[DFT-r2SCAN] rocksalt MgO, lithium–boron complex (Li_Mg–B_Mg), charge 0: Q_Mg (Bader, single atom at r = 3.2 Å from the defect centre) = 1.67 e, Q_O (Bader, single atom at r = 3.2 Å from the defect centre) = -1.64 e, Q_Mg (Bader, single atom at r = 3.4 Å from the defect centre) = 1.67 e, average net Bader charge of 2 magnesium atoms at a distance of 3.7 Å from the defect centre = 1.67 e, average net Bader charge of 2 oxygen atoms at a distance of 3.9 Å from the defect centre = -1.64 e, Q_Mg (Bader, single atom at r = 3.9 Å from the defect centre) = 1.67 e